DFT results

NaLaTe2 (R-3m)
functional: r2SCAN+D3(BJ)
cell volume per atom: 34 Å3/atom